First-principles data

Within r2SCAN with semicore states, a Zn atom (bonded to 4 O at 1.95 to 1.98 Å) in reduced-density amorphous InGaZnO4 (ρ = 5.24 g cm⁻³) (undefected host, quenched structure no. 8) (remark: such values missed their lab check; a learned potential made the glass) is found to have a ⁶⁷Zn NQCC (C_Q) of 16.8 MHz. PdTe2 [P-3m1] (r2SCAN structure) was studied in LAK + Boltzmann transport with a constant mean free path (remark: the same calculation in r2SCAN missed its lab check; without dispersion, so weakly bound layers or chains may lie too far apart), where its ordinary Hall effect (OHE) coefficient in a weak a-axis magnetic field at 295 K (negative for electrons) equals -4.23 ×10⁻¹⁰ m³/C, its ordinary part of the weak-field Hall coefficient at 295 K for H//c (RH < 0 if electron-like) equals -4.63 ×10⁻¹⁰ m³/C and its directional mean of the ordinary Hall coefficient for ωcτ ≪ 1 at 295 K (RH < 0 for electrons) equals -4.36 ×10⁻¹⁰ m³/C. a 0°-aligned WSe2 bilayer undergoing interlayer slip from AbA-BcB to AbA-CaC stacking (4 GPa pressure applied perpendicular to the layers, first letter is the lowest site, anion sites in capitals) was studied in HSE06-D3(BJ) on r2SCAN+rVV10 geometries (remark: not checked against measurements), where its change in the potential step ΔV = V(vacuum above) − V(vacuum below) equals 184.8 mV and its switchable 2D polarisation (half the magnitude of the change in vertical dipole per unit area) equals 0.818 pC/m. SiO on Al-terminated γ-TiAl(110) was studied in r2SCAN+rVV10//rev-vdW-DF2 (remark: the same calculation in rev-vdW-DF2 missed its lab check; some starts fell apart, so it may be short-lived; the slab's lower magnetic state isn't used), where its binding energy to the surface (negative if bound) equals -3.29 eV and its reaction energy to form it from the gases H2O, SiH4 and H2 equals -1.54 eV. aqueous-phase [Mo(OH)(H2O)5]2+ (six-coordinate octahedral, total spin 3/2) was studied in B3LYP-D4/C-PCM with no outer waters, where its Mo–OH distance equals 1.993 Å, its d_min(Mo–OH2) equals 2.157 Å and its largest Mo–Ow bond distance equals 2.222 Å. Within r2SCAN+rVV10//rev-vdW-DF2, the reaction CCHCHC(CH)CHC* → CCHCHC(C)CHC* + H* on Ru(0001) (remark: not checked against measurements) is found to have a reaction energy E_rxn, non-interacting separate adsorbates of -0.27 eV. the ML ZrS2/ML Ga2Se3 vdW heterostructure (Ga2Se3 in the polar α-In2Se3 phase) ((1×1)/(1×1) cell, lattice mismatch taken up by the polar layer, its dipole and fourfold-coordinated side facing ZrS2) was studied in rev-vdW-DF2 (remark: not checked against measurements; rough, as the gap is nearly or fully closed), where its interlayer E_bind equals 20.28 meV Å⁻² and its vertical distance between the nearest atomic planes of adjacent layers equals 2.990 Å. Within rev-vdW-DF2, the reaction Mo(Cp)* + H* → Mo* + CpH* on Mo(110) (remark: the saddle is only one stage's, and another may be higher; the barrier may be far too high, as the path may not begin at the reactant's lowest pose; DFT didn't follow the whole path) is found to have a TS Mo···C distance (bond cleavage) of 3.46 Å, a forming C-H bond distance at the TS of 1.15 Å, a magnitude of the TS imaginary frequency with the slab atoms held fixed of 33 1/cm, a total net Bader charge of the adsorbed species in the TS geometry of -1.18 e and a ΔZPE‡ (forward) of 0.12 eV. Within rev-vdW-DF2, an ordered monolayer of the silanetriol C11H26O4Si (O-H* + R-Si(OH)3 → O-Si(OH)2R* + H2O, R = 11-hydroxyundecyl) on α-quartz SiO2(0001) with 9.7 geminal silanols per nm² (3.25 molecules per nm², 2 per cell) (remark: this kind of calculation missed its lab check; such changes were mostly too negative; the silanes aren't cross-linked; includes a rearrangement of the surface) is found to have a change in work function after coating, taken as the vacuum-level step with band bending neglected of -0.45 eV. Within CCSD(T)//ωB97X-D3(BJ), the gas-phase ion-pair formation e⁻ + SbOF → SbF⁺ + O⁻ + e⁻ (remark: not checked against measurements) is found to have a thermodynamic threshold (T = 0 K) of 11.99 eV. Within HSE06 (partly with r2SCAN force constants) + T-matrix and Boltzmann transport, a substitutional Ga impurity at the Ge site in zinc-blende GeSi (ordered host, 1×10²⁰ defects per cm³ in charge state -1, excluding free-carrier scattering) (remark: the same calculation in r2SCAN missed its lab check on dopants that give free carriers; the real, disordered material conducts heat much less well) is found to have a phonon thermal conductivity at 200 K of 175 W/(m·K), a phonon thermal conductivity at 400 K of 89.1 W/(m·K) and a phonon thermal conductivity at 600 K of 59.5 W/(m·K). SiH(NMe2)3 adsorbed on TiN(111), with a full layer of O in the places of the next N (adsorbed as the whole molecule, 1.08 per square nanometre) was studied in r2SCAN+rVV10 (remark: an idealized termination; at best metastable, as a reacted form is lower in r2SCAN+rVV10; a bond of the surface opens), where its Q_Bader(adsorbate), net equals 0.22 e and its Φ(with adsorbate) − Φ(without adsorbate) equals -3.08 eV. Within harmonic transition-state theory on rev-vdW-DF2, IrCl(CO)3* + B* -> Ir(CO)3* + BCl* on Ir (111) (remark: this method missed its lab check on barriers) is found to have a log₁₀(k1/s⁻¹), forward step, per site with θ = 1 for each adsorbed reactant, T = 200 °C of 6.7, a log₁₀(k1/s⁻¹), forward step, per site with θ = 1 for each adsorbed reactant, T = 300 °C of 7.7, a log₁₀(k1/s⁻¹), forward step, per site with θ = 1 for each adsorbed reactant, T = 400 °C of 8.4 and a log10 of the reverse reaction rate per site in s⁻¹ at unit coverages and 300 °C of -0.3. adsorbed Sn cluster of size n = 2 on Si(111) whose top Si atoms each carry one H (lowest-energy structure found, unreacted with the surface) was studied in rev-vdW-DF2 (remark: the same calculation in r2SCAN+rVV10 missed its lab check; rests on an intact structure that is metastable against reacting with the surface), where its average adatom–adatom binding energy per atom of the cluster, isolated-adatom reference (positive = attractive) equals 0.89 eV and its energy required to detach a single atom from the cluster onto the bare surface as an isolated adatom equals 1.77 eV. Within DFT-r2SCAN, Ta on Al's site in α-Al2O3 [R-3c] (in its lowest form at each charge) (remark: not checked against measurements) is found to have a minimum principal component of the elastic dipole tensor, charge state +2, Fermi level at the valence band maximum (positive for expansion) of 10.5 eV, a P2 (principal elastic dipole components ordered P1 ≤ P2 ≤ P3, positive = expansive), q = +2, EF = E_VBM of 10.5 eV and a maximum principal elastic dipole, charge +2, EF − E_VBM = 0 (positive for expansion) of 26.2 eV. the elementary step SiH* → H* + Si* on the Si-terminated Mo5Si3(110) slab was studied in rev-vdW-DF2, where its TS Si···H distance (bond cleavage) equals 2.01 Å, its magnitude of the TS imaginary frequency with the slab atoms held fixed equals 583 1/cm, its total net Bader charge of the adsorbed species in the TS geometry equals -0.02 e and its ΔZPE‡ (forward) equals -0.06 eV. an isolated pair of neutral Sr and Sb atoms (lowest electronic state found, spin-unrestricted) was studied in scalar-relativistic LDA (remark: unlike r2SCAN's), where its difference between the numbers of majority- and minority-spin electrons at 0.3 Å equals 3. Within PBEsol on r2SCAN+rVV10 geometries, a c-ZrO2 (111) slab in vacuum (Fm-3m, 5 cation layers) (H2O adsorbed on both faces, 4 per 45 Å² on each) (remark: not checked against measurements; the film left that phase as it relaxed, and what it became depends on the search) is found to have a slab energy in excess of the bulk crystal and free H2O at 0 K, divided by the total area of both surfaces of -0.579 J m⁻² and a relative energy (references: bulk monoclinic P21/c and free H2O, 0 K) of -18.2 meV per cation. the CH3CH2CH2CH(a) → CH3CH2CH2C(a) + H(a) step on the C49-TiSi2(021) slab terminated by Si (bulk cell with a < c < b) was studied in harmonic transition-state theory on optB88-vdW//rev-vdW-DF2 (remark: the same calculation in rev-vdW-DF2 missed its lab check on barriers), where its log10(k1/s⁻¹), forward step, T = 200 °C equals 6.6, its log10(k1/s⁻¹), forward step, T = 300 °C equals 7.7, its log10(k1/s⁻¹), forward step, T = 400 °C equals 8.5 and its log10 of the reverse reaction rate per site in s⁻¹ at unit coverages and 300 °C equals 4.3. Within r2SCAN+rVV10, the reaction Ga(CH3)3(g) → Ga(CH3)2* + CH3* (dissociative adsorption; Ga(CH3)2 goes to the P atom and CH3 to the In atom) at the two atoms of one dimer (bare In and bare P) on clean InP(001)-2×4 with mixed dimers (2.77 nm² cell) is found to have a ZPE contribution to the adsorption energy of the precursor state before reaction of 0.02 eV and a ΔE_ZPE of the product state, referenced to the separated reactants of 0.03 eV. the gas-phase dissociative ionization e⁻ + TiCpBr2 → TiBr2 + Cp⁺ + 2 e⁻ was studied in PBE0-D3(BJ)//ωB97X-D3(BJ) (remark: not checked against measurements), where its thermodynamic threshold (T = 0 K) equals 12.23 eV. the reaction Ir(CH3C(O)CHC(CH2)O)(acac)* → Ir(acac)* + CH3C(O)CHC(CH2)O* on Si-terminated IrSi(011) (axes b < a < c) (acac: acetylacetonate) was studied in RPBE//rev-vdW-DF2 (remark: this method puts whole depositions too far uphill), where its reaction energy E_rxn, non-interacting separate adsorbates equals -0.72 eV. Mg/Zr co-doped rocksalt AlN with 16.7% Mg and 16.7% Zr on the cation sites (stress-free, Al32Mg8Zr8N48 SQS supercell, one configuration) was studied in r2SCAN+rVV10, where its effective coordination number of nitrogen equals 5.7 and its average bond length of N equals 2.089 Å. C_O in free-standing monolayer SnO was studied in DFT-HSE06 (remark: such sites, shapes and spins missed their lab check), where its total spin magnetisation (q = -2) equals 0.0 μB, its minimum C–Sn distance for defect charge -2 equals 2.15 Å and its Bader charge of the C atom in charge state -2 equals -1.69 e.